Computed values

| Crystal | Case | Theory | Remark | Result |
|---|---|---|---|---|
| ethylenediamine-assisted Si–O hydrolysis step in the aqueous etching of SiO2 (modeled by the Si(OH)3-OSiH3 cluster) | 3 further explicit waters, etchant at 1 mol/L, an alternative to the lowest path found, associative path | ωB97M-V/C-PCM//B3LYP-D4 | this method missed its lab check | overall free-energy barrier ΔG‡ (25 °C, largest climb from the reactants or any earlier minimum) 64.5 kJ/mol |
| La-doped polar orthorhombic Hf0.75Zr0.25O2 (Pca2₁) with La on 12.5% of cation sites and charge-compensating vacancies on 3.12% of O sites | stress-free, one quasi-random Hf21Zr7La4O62 cell | GGA-PBEsol | not checked against measurements | mean optical dielectric constant 5.14 |
| amorphous Ga2O3 | Ga atom (bonded to 4 O; to 5 O without the defect; 2.65 Å from the defect) at interstitial H (charge +1; as a hydroxyl; nearest metals Ga at 2.4 Å, Ga at 2.6 Å, Ga at 2.6 Å, Ga at 3.1 Å and Ga at 3.4 Å) | HSE06 on r²SCAN geometries | such values missed their lab check; a learned potential made the glass; includes a lasting rearrangement of the glass | NQCC C_Q for Ga-71 -18.8 MHz |
| hydroxylated (-111)-oriented monoclinic HfO2 surface with 2.3 × 10¹⁴ terminal OH, 2.3 × 10¹⁴ bridging OH and 2.3 × 10¹⁴ H2O per cm² | band of the O-H stretch of hydrogen-bonded OH bonded to two Hf (3 modes per cell), 1.3 nm² cell | rev-vdW-DF2 | such values missed their lab check in r2SCAN+rVV10 | ω_harm (intensity-weighted mean) 3403 cm^-1 |